Calculated properties

Crystal & System & Functional & Result \\
\hline
gaseous [Mg(NMe2)2]2 & - & PBE0-D3(BJ) & min. d(Mg-N) (central atom–ligand) 1.905 angstrom; maximum centre–ligand Mg–N bond distance 2.073 angstrom; intrinsic atomic orbital charge on the central Mg 1.58 e; q(Mg) of the central atom from Bader analysis 1.69 e; through-space distance between the two central atoms 2.863 angstrom \\
gaseous Mg(Me-amd)2 & Me-amd: N,N'-dimethylacetamidinato & PBE0-D3(BJ) & min. d(Mg-N) (central atom–ligand) 2.049 angstrom; maximum centre–ligand Mg–N bond distance 2.053 angstrom; intrinsic atomic orbital charge on the central Mg 1.57 e; q(Mg) of the central atom from Bader analysis 1.72 e \\
gaseous [Mg(NEtMe)2]2 & - & PBE0-D3(BJ) & min. d(Mg-N) (central atom–ligand) 1.915 angstrom; maximum centre–ligand Mg–N bond distance 2.084 angstrom; intrinsic atomic orbital charge on the central Mg 1.55 e; q(Mg) of the central atom from Bader analysis 1.68 e; through-space distance between the two central atoms 2.857 angstrom \\
gaseous Mg(NHMe)2⁺ & doublet, cation of: bis(methylamido)magnesium & ωB97X-D3(BJ) & shortest central atom–ligand distance d(Mg–N) 1.849 angstrom; longest center-to-ligand Mg–N distance 2.069 angstrom; N–Mg–N valence angle 176 deg \\